Simulation summary

[G0W0@r2SCAN (with r2SCAN's spin-orbit coupling added)] orthorhombic Li2PdH4 (Cmce, #64): calculated minimum direct band gap (G0W0+SOC) = 2.39 eV, calculated minimum direct gap minus fundamental gap from G0W0 with spin-orbit coupling = 0.29 eV
[r2SCAN, from the optical spectrum] tetragonal AcBiTe (P4/nmm, #129): Drude plasma energy ħω_p = 4.35 eV
[r2SCAN] cubic SrNbO3: RMS Fermi velocity v_F,rms = 7.00 10⁵ m/s
[r2SCAN] monoclinic Cs2AgGeCl5 (Cm, #8): V/N = 31.8 Å³ per atom
[r2SCAN] BaSrMoO5 (Pna21): V/N = 14.4 Å³ per atom
[r2SCAN] rhombohedral Na2TlAgF6 (R3, #146): ΔE_f = -2.23 eV/atom
[r2SCAN] orthorhombic PbDyCuS3 (Pnma, #62) (remark: 4f moments left out): magnetization M = 0.00 Bohr magnetons per atom
[r2SCAN+rVV10] Y5PtTe4 (C2/m): V/N = 28.5 Å³ per atom
[r2SCAN] hexagonal Li4MgGa (P6/mmm, #191): magnetization M = 0.00 Bohr magnetons per atom
[r2SCAN+rVV10] monoclinic HgPt4S5 (C2/c, #15): ΔE_f = -0.45 eV/atom
[r2SCAN with independent particles and G0W0's gap, at 1064 nm] beta-magnesium silicide: optical birefringence at λ = 1064 nm (provided ħω is below the direct bandgap) = 0.000, sub-direct-gap refractive index n(1064 nm) = 3.77
[r2SCAN with independent particles and HSE06's gap, where absorption reaches 1 per μm] orthorhombic CdSnSeBr2 (Cmcm, #63), gap: HSE06, wavelength: 589, thickness: 500 (remark: by direct transitions alone, 0.20 eV above the indirect gap): photon energy at which the absorption coefficient reaches 1 μm⁻¹ = 3.05 eV
[r2SCAN+rVV10] cubic NaIrS2 (Fd-3m, #227): crystal density = 6.74 g/cm³, energy relative to competing phases = 19 meV per atom, E_coh per atom = 4.56 eV/atom
[r2SCAN] KGe2H (P3m1): ΔE_f = -0.17 eV/atom
[LDA] tetragonal Th2SnON (I-4m2, #119): ΔE_f = -2.24 eV/atom
[r2SCAN+rVV10] tetragonal AcTaO4 (I41/a, #88): magnetization M = 0.00 Bohr magnetons per atom
[HSE06] tetragonal ZnBeGeS4 (I-4, #82): magnetization M = 0.00 Bohr magnetons per atom
[r2SCAN+rVV10] monoclinic Bi2Sn2Se5 (C2/m, #12): crystal density = 6.61 g/cm³, energy relative to competing phases = 32 meV per atom, E_coh per atom = 3.26 eV/atom; vs experimental value: Bi2Sn2Se5 (orthorhombic): density = 6.7046 g/cm³ (calculated from X-ray cell)
[PBEsol] hexagonal La3CuAl3Ge2 (P-62m, #189): electrical resistivity due to phonon scattering at 300 K along the least resistive direction = 78.81 μΩ cm, resistivity anisotropy ρ_max/ρ_min = 1.46, ρ_ph(77 K) from Ziman's resistivity formula = 14.88 μΩ cm, temperature coefficient of the phonon-limited resistivity at 300 K = 0.358 % per K, Drude relaxation time at 300 K = 7.3 fs, plasma frequency (PBEsol) = 2.76 eV
[G0W0@r2SCAN (with r2SCAN's spin-orbit coupling added)] KTl3F4 (P4mm): calculated minimum direct band gap (G0W0+SOC) = 4.62 eV, calculated minimum direct gap minus fundamental gap from G0W0 with spin-orbit coupling = 0.03 eV
[scattering in proportion to the density of states in r2SCAN with spin-orbit coupling] trigonal Na2ThP2 (P-3m1, #164), temperature: 600, doping: 21: n-type Seebeck coefficient S (n = 10²¹ cm⁻³, T = 600 K, τ⁻¹ ∝ DOS) = -98 μV K⁻¹, thermopower at 600 K for hole doping of 10²¹ cm⁻³ in the DOS scattering model = 170 μV K⁻¹
[r2SCAN+rVV10] Tl2O (R-3m) (remark: without LO-TO splitting): highest optical phonon frequency at Γ = 412 cm^-1
[r2SCAN+rVV10] rhombohedral AgI3 (R-3m, #166): calculated energy gap = 0.17 eV
[r2SCAN with independent particles and HSE06's gap, at 589 nm] tetragonal BeWO4 (beryllium tungstate) (I41/amd, #141): index of refraction at 589 nm = 2.50